{"formula": "gas-phase electron-impact dissociative ionization GeOCl + e⁻ → O⁺ + GeCl + 2e⁻", "xc": "B2GP-PLYP-D3(BJ)//ωB97X-D3(BJ)", "remark": "not checked against measurements", "thermochemical threshold energy at 0 K [eV]": 17.51}
{"formula": "the gas-phase dissociative ionization e⁻ + Si(SiH3) → Si⁺ + SiH3 + 2 e⁻", "xc": "B2GP-PLYP-D3(BJ)//ωB97X-D3(BJ)", "remark": "not checked against measurements", "thermochemical threshold energy at 0 K [eV]": 10.46}
{"formula": "gas-phase dissociative ionization e⁻ + WOCl4(OMe2) → WCl4(OMe2) + O⁺ + 2 e⁻", "xc": "B2GP-PLYP-D3(BJ)//ωB97X-D3(BJ)", "remark": "not checked against measurements", "thermochemical threshold energy at 0 K [eV]": 19.95}
{"formula": "the gas-phase dissociative ionization e⁻ + TaCl5(CO) → TaCl4(CO)⁺ + Cl + 2 e⁻", "xc": "PBE0-D3(BJ)//ωB97X-D3(BJ)", "remark": "not checked against measurements", "thermochemical threshold energy at 0 K [eV]": 10.75}
{"formula": "the gas-phase ion-pair formation e⁻ + GaMe(OEt) → GaMe⁺ + OEt⁻ + e⁻", "xc": "CCSD(T)//ωB97X-D3(BJ)", "remark": "not checked against measurements", "thermochemical threshold energy at 0 K [eV]": 8.57}
{"formula": "gas-phase dissociative electron attachment e⁻ + InBr3(SMe2) → InBr2(SMe2)⁻ + Br", "xc": "ωB97M-V//ωB97X-D3(BJ)", "remark": "not checked against measurements", "thermochemical threshold energy at 0 K [eV]": 0.49}
{"formula": "the gas-phase dissociative ionization e⁻ + HfEt(NMe2) → Hf(NMe2)⁺ + C2H5 + 2 e⁻", "xc": "PBE0-D3(BJ)//ωB97X-D3(BJ)", "remark": "not checked against measurements; the spin-orbit correction may lower a closed shell slightly too much", "thermochemical threshold energy at 0 K [eV]": 8.62}
{"formula": "the gas-phase dissociative ionization e⁻ + PdBr2 → PdBr⁺ + Br + 2 e⁻", "xc": "B2GP-PLYP-D3(BJ)//ωB97X-D3(BJ)", "remark": "not checked against measurements; includes a large, rough spin-orbit shift", "thermochemical threshold energy at 0 K [eV]": 11.28}
{"formula": "the gas-phase ion-pair formation e⁻ + Rh(allyl)(CO) → Rh(CO)⁻ + allyl⁺ + e⁻", "xc": "B2GP-PLYP-D3(BJ)//ωB97X-D3(BJ)", "remark": "not checked against measurements", "thermochemical threshold energy at 0 K [eV]": 9.46}
{"formula": "gas-phase electron-impact dissociative ionization WH2F2 + e⁻ → F⁺ + WH2F + 2e⁻", "xc": "PBE0-D3(BJ)//ωB97X-D3(BJ)", "remark": "not checked against measurements; a ground state's spin is unsure", "thermochemical threshold energy at 0 K [eV]": 23.11}
{"formula": "the gas-phase dissociative ionization e⁻ + SnCl2I → SnClI + Cl⁺ + 2 e⁻", "xc": "ωB97M-V//ωB97X-D3(BJ)", "remark": "not checked against measurements", "thermochemical threshold energy at 0 K [eV]": 15.00}
{"formula": "gas-phase dissociative electron attachment e⁻ + GeCl2(OEt) → GeCl2 + OEt⁻", "xc": "r²SCAN-D4//ωB97X-D3(BJ)", "remark": "not checked against measurements", "thermochemical threshold energy at 0 K [eV]": 0.20}